First-principles data

When B$_{3}$AlP$_{2}$Sb$_{2}$ (P3m1) is calculated with HISS, the volume is 16.7 A^3/atom.